DFT results

We ran r²SCAN on K3O4V in #31 and found that its ρ_calc is 2.40 g/cm³, its signed distance to the hull of all other phases (positive above) is 45 meV/atom and its cohesive energy is 4.65 eV/atom.

When BLa3N in #156 is calculated with r2SCAN+rVV10, the ρ_calc is 5.77 g/cm³, the signed distance to the hull of all other phases (positive above) is 284 meV/atom, the cohesive energy is 5.28 eV/atom and the electronic DOS g(EF) is 0.61 per eV per atom.